Calculated properties

crystal, symmetry, system, functional, remark, result
AgCuHgGeS4, I-4, interstitial H, HSE06, -, donor level (0/1+) above E_v 1.04 eV; donor level (0/1+) below E_c 0.00 eV
tetragonal lanthanum oxide fluoride(100) slab, -, "top layer half a layer of LaOF, then LaOF, from the bulk band edges", HSE06, -, valence band maximum below the vacuum level 5.96 eV
Ba2CaO2F2(103) slab, "I4/mmm, #139", "top layer half a layer of O, then F", r2SCAN, -, computed band gap energy at the crystal face 2.70 eV
La3RhO6(10-11) slab, "R-3, #148", "top layer half a layer of Rh, then 2 O, from the bulk band edges", HSE06, -, electron affinity (EA) 1.72 eV
Ba(PF6)F, "P-1, #2", "K_{Ba}, at the defect's most favorable μ limit", r2SCAN with HSE06 band edges, further charges may be stable, "E_f(q = +1, E_F = E_VBM) 1.15 eV; E_f(q = 0, E_F = E_VBM) 0.47 eV; E_f(q = -1, E_F = E_VBM) 3.27 eV"
Bi2NiO6, P42/mnm, "(110) surface, ending in O over 2 O", r2SCAN, -, work function Φ 6.53 eV
CaRuGa2, "Pnma, #62", "neutral V_{Ga}, Ga-rich limit", r2SCAN, -, formation energy before geometry optimization 2.36 eV; total magnetic moment change ΔM 0.0 Bohr magnetons
sodium gallium amide, "P21/c, #14", -, r2SCAN+rVV10, -, minimum N–H interatomic distance 1.01 Å; minimum Ga–N interatomic distance 1.92 Å; minimum Na–N interatomic distance 2.38 Å
Ba2ZnAs2(110) slab, "Ibam, #72", "top layer Ba, then As", r2SCAN+rVV10, -, scalar surface stress ½ Tr f (positive if tensile) 0.2 N/m
KMo3Te3, P63/m, "(21-30) surface, ending in Te over half a plane of Mo2Te4, K, 2 Mo, Te and 2 Mo", r2SCAN+rVV10, -, work function Φ 3.65 eV
LiUN2, I41/amd, "(103) surface, ending in Li over half a plane of N and N", r2SCAN, -, surface energy 1.08 J/m²
La2Zn2O5, "Pnma, #62", La_{i}, HSE06, -, triple donor level (2+/3+) above E_v 3.05 eV; triple donor level (2+/3+) below E_c 0.35 eV
clinopyroxene CaZnGe2O6, "C2/c, #15", H_{i}, HSE06, -, transition level (1−/1+) above E_v 3.99 eV; transition level (1−/1+) below E_c 0.51 eV
Hf5Si3N(0001) slab, "P63/mcm, #193", "top layer 2 Hf (out of Hf2N), then Hf3Si3 and, on the other side, top layer N (out of Hf2N), then Hf3Si3", r2SCAN, -, surface energy γ̄ (mean of top and bottom surfaces) 2.25 J/m²; average isotropic surface stress (positive = tensile) 1.5 N/m
TiZrCu, "I4/mmm, #139", chemically disordered alloy, r2SCAN, -, ΔE_mix 35.1 meV atom⁻¹; mixing enthalpy interaction parameter 0.211 eV per shared site; calculated density 6.49 g/cm3; volume in excess of the Vegard's law prediction 0.6 %
Sr3P4, "Fdd2, #43", "H_{i}, at the defect's most favorable μ limit", r2SCAN+rVV10 with HSE06 band edges, further charges may be stable, ΔH_f (E_F = E_VBM + E_g/2) 1.12 eV
ZrNbC2, R-3m, "(0001) surface, ending in half a plane of Zr over C", r2SCAN, -, work function Φ 3.17 eV
MgHf2Zn3, P4/mmm, "(100) surface, ending in half a plane of Zn over MgHf2", r2SCAN, -, surface energy 1.69 J/m²
LaPt3Ga4, P4/mmm, "(001) surface, ending in half a plane of La over Pt", r2SCAN, -, work function Φ 2.25 eV
FeTa2O6, P42/mnm, "(100) surface, ending in 2 O over O", r2SCAN+U, -, outward relaxation of surface O atoms relative to the slab center 0.08 Å
Ca3Cu2Ge2P4, "P-3m1, #164", -, r2SCAN+rVV10, -, enthalpy of formation -0.73 eV/atom
AgZnVO4, "I-4, #82", "Zn_{Ag}, in equilibrium with the competing phases the host would decompose into", r2SCAN with HSE06 band edges, further charges may be stable, ΔH_f (E_F = E_VBM + E_g/2) 0.95 eV
SnGe3O8, Immm, "Ge on Sn's site, in the growth that favours it most", r2SCAN with HSE06 band edges, "further charges may be stable; Its formation energy is below zero at every Fermi level, so either the crystal takes up this defect in bulk, or a competing phase that would limit it isn't listed", ΔH_f (E_F = E_VBM + E_g/2) -0.48 eV
o-hafnium(IV) oxide, "Pca21, #29", F_{O}–Al_{Hf} center, PBE0, -, binding energy of the complex for Al_{Hf}^0 + F_{O}^1+ → (Al_{Hf}–F_{O})^1+ (positive if bound) 0.23 eV; binding energy of the complex for Al_{Hf}^1- + F_{O}^1+ → (Al_{Hf}–F_{O})^0 (positive if bound) 0.59 eV; binding energy of the complex for Al_{Hf}^1- + F_{O}^1- → (Al_{Hf}–F_{O})^2- (positive if bound) 0.49 eV